First-principles data

1. Sr<sub>2</sub>ThLi<sub>2</sub>Se<sub>5</sub> (C2/m, #12): HSE06 calculated E<sub>g</sub> 2.0 eV
2. BaPdCuGa (R3m, #160): PBEsol bulk modulus B 58 GPa
3. Fe<sub>6</sub>BSi<sub>2</sub> (P-62m, #189): HSE06 net magnetic moment μ 1.6 μB/atom
4. Hf<sub>3</sub>Zr (P-6m2, #187): HSE06 Debye temperature from elastic constants 280.0 K
5. PtLi<sub>2</sub>In (P4/mmm, #123): PBEsol average DOS within approximately ±0.2 eV of the Fermi level 0.347 states/eV per atom, avg. Fermi velocity v<sub>F</sub> 8.066 10⁵ m/s, Voigt–Reuss–Hill shear modulus 31.89 GPa, Young's modulus (Voigt–Reuss–Hill average) 82.75 GPa, elastic constant C<sub>11</sub> 123.2 GPa, elastic constant C<sub>12</sub> 91.04 GPa
6. Zr<sub>2</sub>NbPd (P4/mmm, #123): r2SCAN ab-plane electron-phonon resistivity at 300 K 24.48 uOhm cm, phonon resistivity ρ<sub>ph</sub> parallel to c at T = 300 K 38.30 uOhm cm, electron-phonon coupling constant λ 0.624, electronic mean free path at T = 300 K 4.064 nm
7. SrGaSn<sub>3</sub> (I4mm, #107): PBEsol direction-averaged ω<sub>p</sub> 6.172 eV, basal-plane Drude plasma energy ħω_p 7.367 eV, Drude plasma frequency for light polarized along c 2.391 eV, direction-averaged ρλ 13.86 10⁻¹⁶ Ω m², basal-plane resistivity scaling figure of merit (ρ<sub>0λ</sub>) 10.11 10⁻¹⁶ Ω m², ρ<sub>0</sub> × λ (∥ c) 53.84 10⁻¹⁶ Ω m²
8. MgCdSe<sub>2</sub> (P-4m2, #115), +1.5% biaxial (100) strain at constant perpendicular cell length: LDA strain-induced change in total energy 4.007 meV atom⁻¹, avg. in-plane stress (+ = tension) 1.711 GPa
9. Co4Rh (I4/m), +2% biaxial strain in the (001) plane: PBEsol atomic volume 11 Å3/atom
10. barium fluorotitanate (BaTiF<sub>6</sub>) (R-3m, #166): r2SCAN atomic volume 14 Å3/atom
11. Sc<sub>2</sub>HfS<sub>4</sub> (Cmmm, #65): PBEsol lattice constant a 7.295 Å, cell length b 10.13 Å, c-axis lattice parameter 3.586 Å, ρ 4.973 g/cc, mean nearest-neighbor separation 2.542 Å
12. CaY2F8 (C2/m): B3LYP Debye temperature from elastic constants 368.5 K